CaF$_2$ (111) grown on YCuS$_2$ (001) by r²SCAN+rVV10 with HSE06 band edges → valence offset (film less substrate) -3.70 eV, conduction offset (film less substrate) 3.14 eV